DFT results

compound	system	functional	remark	ΔEB(Zr 3d5/2) referenced to Zr bonded to 3 N and 5 C in gas-phase CpZr(NMe2)3 [eV]	initial-state part of the Zr 3d5/2 shift (relative to Zr bonded to 3 N and 5 C in gaseous ZrCp(NMe2)3) [eV]	final-state (screening) part of the Zr 3d5/2 shift (relative to Zr bonded to 3 N and 5 C in gaseous ZrCp(NMe2)3) [eV]
hydroxylated monoclinic ZrO2(001) surface (7.5 bridging OH/nm²)	Zr atom (in C9H17N2Zr; bonded to 2 N and 5 C, and to 3 O of the surface) of the adsorbed product of the step O-H* + ZrCp(NMe2)3 → O-Zr(C5H5)(NMe2)2* + HNMe2, coverage = 0.93/nm2	r2SCAN ΔSCF on r2SCAN+rVV10 geometries	not checked against measurements; the product may have lower forms; less sure for a transition metal in a compound	0.58	1.55	-0.97